DFT results

Er6C3Te2 (P-3m1) was studied in r2SCAN, where its mean atomic volume equals 22 A^3/atom.
Within r2SCAN, monazite-type BiPO4 (P21/c) is found to have a κL along the highest-κ direction at 300 K (r2SCAN, BTE) of 1.75 W m⁻¹ K⁻¹.
Within Boltzmann equation in PET-MAD, on a structure that the potential relaxed and DFT didn't, Mg2CdSe3 (#9) (temperature: 300) is found to have a four-phonon scattering fraction for heat-carrying phonons at 300 K (BTE, MLIP) of 13.0 %, a MFP below which phonons contribute 50% of κ_lat at 300 K (ML potential, BTE) of 108.3 nm, a lattice thermal conductivity κa at 300 K (Boltzmann transport, ML potential) of 6.56 W m⁻¹ K⁻¹, a phononic thermal conductivity κph parallel to the crystallographic b axis at 300 K from the BTE with a machine learning potential (MLP) of 4.97 W m⁻¹ K⁻¹ and a c-axis lattice thermal conductivity at 300 K from the Boltzmann transport equation with a machine-learned potential of 6.35 W m⁻¹ K⁻¹.
lithium orthogermanate (Li4GeO4) (#63) was studied in Boltzmann equation in r2SCAN, where its r2SCAN BTE coherent share of κ_lat at 300 K equals 5.98 %, its lattice thermal conductivity anisotropy ratio κ_max/κ_min at 300 K (BTE, r2SCAN) equals 1.39, its r2SCAN BTE phonon thermal conductivity κph in the direction of poorest heat conduction at 300 K equals 8.91 W m⁻¹ K⁻¹, its mean fractional phonon linewidth at T = 300 K from r²SCAN Boltzmann transport calculations equals 2.01 % and its lattice thermal conductivity (κxx + κyy + κzz)/3 at 300 K in r2SCAN equals 10.42 W m⁻¹ K⁻¹.
Within r2SCAN, Ge3Te4 (Fd-3m) is found to have a heat of formation of 0.1 eV atom⁻¹.
Within r2SCAN, Mg2ZnSe2S (#36) is found to have a mass per unit volume of 3.53 g/cm^3, an energy relative to competing phases of 30 meV per atom and a cohesive energy of 3.45 eV atom⁻¹.
the (11-2) SrTi(AsO4)2 surface (#12) was studied in r2SCAN, where its E_surf equals 0.6 J/m2.
Within r2SCAN, the (010) K3AuTe surface (#63) is found to have an E_surf of 0.2 J/m2.